{"compound": "TiO₂(101) (anatase, initially bare) after HCl adsorption to a surface coverage of 5.2 per square nanometer", "system": "1.16 nm² cell", "method": "r2SCAN+rVV10", "valence band maximum of the slab's upper half relative to vacuum [eV]": -8.12, "lowest unoccupied eigenvalue of the upper half of the slab, aligned to the vacuum level [eV]": -5.75}
{"compound": "a rearranged form of bare β-Ga2O3(010), after adsorbing 14.6 H per nm²", "system": "1.37 nm² cell", "method": "r2SCAN+rVV10", "remark": "a rebuilt layer, which a real surface needn't reach", "valence band maximum of the slab's upper half relative to vacuum [eV]": -6.56, "lowest unoccupied eigenvalue of the upper half of the slab, aligned to the vacuum level [eV]": -1.90}
{"compound": "rearranged form of amorphous Si3N4 with F and NH, after replacing 3.4 N per nm² by 3 F each", "system": "1.16 nm² cell", "method": "HSE06//r2SCAN+rVV10", "remark": "a rebuilt layer, which a real surface needn't reach; one patch of a glass that a learned potential made", "valence band maximum of the slab's upper half relative to vacuum [eV]": -8.61, "lowest unoccupied eigenvalue of the upper half of the slab, aligned to the vacuum level [eV]": -2.71}
{"compound": "initially clean amorphous HfO₂ after adsorption of 10.0 HCl/nm²", "system": "1.20 nm² cell", "method": "HSE06//r2SCAN+rVV10", "remark": "a rebuilt layer, which a real surface needn't reach; one patch of a glass that a learned potential made", "valence band maximum of the slab's upper half relative to vacuum [eV]": -8.76, "lowest unoccupied eigenvalue of the upper half of the slab, aligned to the vacuum level [eV]": -3.28}
{"compound": "initially bare Si0.5Ge0.5(100), with buckled dimers (p(2×2)), after adsorbing 3.3 Br per nm²", "system": "1.23 nm² cell", "method": "HSE06//r2SCAN+rVV10", "remark": "one random arrangement of the alloy; r2SCAN+rVV10 missed its lab check on level shifts", "valence band maximum of the slab's upper half relative to vacuum [eV]": -5.97, "lowest unoccupied eigenvalue of the upper half of the slab, aligned to the vacuum level [eV]": -5.05}
{"compound": "initially bare AlN(10-10), after adsorbing 1.1 HBr per nm²", "system": "0.93 nm² cell", "method": "HSE06//r2SCAN+rVV10", "valence band maximum of the slab's upper half relative to vacuum [eV]": -6.74, "lowest unoccupied eigenvalue of the upper half of the slab, aligned to the vacuum level [eV]": -2.71}
{"compound": "fluorinated monoclinic ZrO₂(001), with 7.5 bridging F per nm², after adsorbing 0.9 HF per nm²", "system": "1.07 nm² cell", "method": "HSE06//r2SCAN+rVV10", "valence band maximum of the slab's upper half relative to vacuum [eV]": -9.06, "lowest unoccupied eigenvalue of the upper half of the slab, aligned to the vacuum level [eV]": -3.44}
{"compound": "Si(100)(2×1)-H (one H atop each dimer atom) with 1.7 F per nm² substituted for H", "system": "1.18 nm² cell", "method": "r2SCAN+rVV10", "remark": "this method missed its lab check on level shifts", "valence band maximum of the slab's upper half relative to vacuum [eV]": -5.58, "lowest unoccupied eigenvalue of the upper half of the slab, aligned to the vacuum level [eV]": -4.19}
{"compound": "hydroxylated wurtzite ZnO(0001), with 5.6 bridging OH per nm², after adsorbing 1.8 HF per nm²", "system": "1.08 nm² cell", "method": "HSE06//r2SCAN+rVV10", "remark": "a rebuilt layer, which a real surface needn't reach; the polar slab has an unscreened field", "valence band maximum of the slab's upper half relative to vacuum [eV]": -6.27, "lowest unoccupied eigenvalue of the upper half of the slab, aligned to the vacuum level [eV]": -3.33}
{"compound": "clean (110) surface of InP following HCl adsorption to a coverage of 2.0 molecules/nm²", "system": "1.47 nm² cell", "method": "HSE06//r2SCAN+rVV10", "remark": "r2SCAN+rVV10 missed its lab check on level shifts", "valence band maximum of the slab's upper half relative to vacuum [eV]": -6.40, "lowest unoccupied eigenvalue of the upper half of the slab, aligned to the vacuum level [eV]": -4.52}
{"compound": "initially bare α-Al2O3(0001), after adsorbing 5.1 HCl per nm²", "system": "1.37 nm² cell", "method": "HSE06//r2SCAN+rVV10", "valence band maximum of the slab's upper half relative to vacuum [eV]": -9.39, "lowest unoccupied eigenvalue of the upper half of the slab, aligned to the vacuum level [eV]": -2.40}
{"compound": "restructured a-InGaZnO₄ with OH groups after adsorption of 0.9 HF molecules per nm²", "system": "1.16 nm² cell", "method": "r2SCAN+rVV10", "remark": "one patch of a glass that a learned potential made", "valence band maximum of the slab's upper half relative to vacuum [eV]": -6.52, "lowest unoccupied eigenvalue of the upper half of the slab, aligned to the vacuum level [eV]": -4.33}
{"compound": "pristine MgO(100) surface", "system": "1.41 nm² cell", "method": "r2SCAN+rVV10", "valence band maximum of the slab's upper half relative to vacuum [eV]": -5.46, "lowest unoccupied eigenvalue of the upper half of the slab, aligned to the vacuum level [eV]": -1.36}
{"compound": "initially bare (10-10) surface of GaN after replacing 4.1 N per nm² with 3 Cl each", "system": "0.99 nm² cell", "method": "r2SCAN+rVV10", "remark": "a rebuilt layer, which a real surface needn't reach", "valence band maximum of the slab's upper half relative to vacuum [eV]": -7.14, "lowest unoccupied eigenvalue of the upper half of the slab, aligned to the vacuum level [eV]": -4.40}
{"compound": "4H-SiC(0001), with one H on each top Si atom, after adsorbing 8.1 H per nm²", "system": "0.98 nm² cell", "method": "HSE06//r2SCAN+rVV10", "remark": "a rebuilt layer, which a real surface needn't reach; on the hexagonally stacked one of this polytype's two terraces; r2SCAN+rVV10 missed its lab check on level shifts", "valence band maximum of the slab's upper half relative to vacuum [eV]": -6.41, "lowest unoccupied eigenvalue of the upper half of the slab, aligned to the vacuum level [eV]": -2.71}
{"compound": "surface-hydroxylated hexagonal La₂O₃(0001) with a rearranged, OH-bearing structure, after replacement of 10.0 × 10¹⁴ OH/cm² with Br", "system": "1.20 nm² cell", "method": "r2SCAN+rVV10", "remark": "a rebuilt layer, which a real surface needn't reach", "valence band maximum of the slab's upper half relative to vacuum [eV]": -7.23, "lowest unoccupied eigenvalue of the upper half of the slab, aligned to the vacuum level [eV]": -3.15}
{"compound": "rearranged configuration of F-bearing a-SiO₂ after HF adsorption at 2.8 molecules/nm²", "system": "1.45 nm² cell", "method": "r2SCAN+rVV10", "remark": "a rebuilt layer, which a real surface needn't reach; one patch of a glass that a learned potential made", "valence band maximum of the slab's upper half relative to vacuum [eV]": -8.39, "lowest unoccupied eigenvalue of the upper half of the slab, aligned to the vacuum level [eV]": -1.96}
{"compound": "bare bixbyite-type Y₂O₃(111)", "system": "1.94 nm² cell", "method": "r2SCAN+rVV10", "valence band maximum of the slab's upper half relative to vacuum [eV]": -5.70, "lowest unoccupied eigenvalue of the upper half of the slab, aligned to the vacuum level [eV]": -2.19}